Calculated properties

According to hybrid DFT (HSE06), a Mg-on-Co substitution in TiCoGe (P31m) (1 in 9) (remark: doubtful: it relaxed to a cell whose proportions differ from the given one's by over 8%) has a DOS within ~0.4 eV of E_F of 0.322 states/eV per atom, a spin polarization P close to the Fermi level of 59.48 %, a M_tot per cell of 14.05 μ_B and a largest atomic spin magnetic moment of 1.750 μ_B.

According to DFT (PBEsol), V4Fe3Co (P4/mmm) has a DOS within ~0.4 eV of E_F of 1.311 states/eV per atom, a spin polarization P close to the Fermi level of 44.58 % and a largest atomic spin magnetic moment of 1.195 μ_B.